[SevenNet-l3i5 (machine-learned potential)] VRuCoGa (F-43m): wavenumber of the lowest-lying optical phonon at the Brillouin zone centre (negative if imaginary) = 112.3 cm-1
[CAM-B3LYP] MgAg2SiSe4 (I-42m): calculated band gap = 4.43 eV
[HSE06] Ti2Co2SiGe (Pmc21), Pmc21 order with 25% unlike pairs (remark: doubtful: it includes the strain energy of another functional's geometry): formation energy from the elements = -0.56 eV per atom
[HSE06] TiNb15 (Pm-3m) (remark: without LO-TO splitting): ω_max(Γ) = 215 cm-1
[LDA] Ga4NP2Sb (Pm) (remark: doubtful: it includes the strain energy of another functional's geometry): formation energy from the elements = -0.19 eV per atom
[EAM (force field)] PtCoAl (Pnma): wavenumber of the lowest-lying optical phonon at the Brillouin zone centre (negative if imaginary) = 53.61 cm-1
[r²SCAN] Zr6IrCo (I4/mmm): density ρ = 8.240 g/cm³, mean nearest-neighbour (NN) spacing = 2.905 Å, cell parameter a = 4.629 Å, c lattice constant = 15.02 Å, average distance from the Zr site to its first coordination shell = 3.156 Å
[revM11] Cu2HgSiSeS2Te (Cm), +1% uniaxial strain along [001]: calculated band gap = 5.72 eV